Crystal	System	Functional	Remark	Result
(101)-oriented alpha-cristobalite SiO₂ with a silanol number of 4.9 OH/nm2 (all single silanols)	reaction O-SnMe3* + H2O → O-SnMe2(OH)* + CH4 (co-reactant's ligand exchange; following O-H* + SnMe4 → O-SnMe3* + CH4; the grafted Sn is bonded to one O of the surface), 1.63 nm² cell	transition-state theory on rev-vdW-DF2//r2SCAN+rVV10	r2SCAN+rVV10 missed its lab check on barriers	base-10 logarithm of the forward reaction rate (s⁻¹ per vacant site) for the gaseous reactant at 1 Torr and 100 °C -8.3; base-10 logarithm of the forward reaction rate (s⁻¹ per vacant site) for the gaseous reactant at 1 Torr and 200 °C -6.1; base-10 logarithm of the forward reaction rate (s⁻¹ per vacant site) for the gaseous reactant at 1 Torr and 300 °C -4.7; base-10 logarithm of the forward reaction rate (s⁻¹ per vacant site) for the gaseous reactant at 1 Torr and 400 °C -3.6; log10 of the first-order rate constant in s⁻¹ for barrier crossing from the adsorbed state at 100 °C -5.6; log10 of the first-order rate constant in s⁻¹ for barrier crossing from the adsorbed state at 200 °C -1.6
clean Ge(001)-(2×1)	reaction SnH4(g) → SnH3* + H* (dissociative adsorption) at the two atoms of one dimer (bare Ge and bare Ge), 2.56 nm² cell	transition-state theory on rev-vdW-DF2//r2SCAN+rVV10	r2SCAN+rVV10 missed its lab check on barriers; a barrierless path may exist	log₁₀ of the rate of crossing the barrier from the gas, per free site, in s⁻¹, at p = 1 Torr and T = 300 °C 3.3; log₁₀ of the rate of crossing the barrier from the gas, per free site, in s⁻¹, at p = 1 Torr and T = 400 °C 3.1; log₁₀ of the rate of crossing the barrier from the gas, per free site, in s⁻¹, at p = 1 Torr and T = 500 °C 3.1; log₁₀ of the first-order rate constant for reaction from the adsorbed state, in s⁻¹, at 300 °C 10.1; log₁₀ of the first-order rate constant for reaction from the adsorbed state, in s⁻¹, at 400 °C 10.4; log₁₀ of the first-order rate constant for reaction from the adsorbed state, in s⁻¹, at 500 °C 10.6